DFT results

At the DFT-LDA level, monoclinic Mn3Cd11 (C2/m) shows a net magnetic moment μ of 0.7 Bohr magnetons per atom.